Calculated properties

harmonic transition-state theory on RPBE//rev-vdW-DF2 gives CCHCCHCC(a) → CCHCC(a) + CHC(a) on the ruthenium (10-15) surface a log10 of the forward rate constant in s⁻¹ (200 °C) of 3.5, a log10 of the forward rate constant in s⁻¹ (300 °C) of 5.2, a log10 of the forward rate constant in s⁻¹ (400 °C) of 6.4 and a log10 of the backward rate constant in s⁻¹ (300 °C, per site at unit coverages) of -0.9.
harmonic transition-state theory on optB88-vdW//rev-vdW-DF2 predicts that CH2CH(C)O* dissociation into CH2CHO* and C* on Mo(321) (remark: the same calculation in rev-vdW-DF2 missed its lab check on barriers) has a log10 of the forward rate constant in s⁻¹ (200 °C) of 7.0, a log10 of the forward rate constant in s⁻¹ (300 °C) of 8.1, a log10 of the forward rate constant in s⁻¹ (400 °C) of 8.9 and a log10 of the backward rate constant in s⁻¹ (300 °C, per site at unit coverages) of 6.5.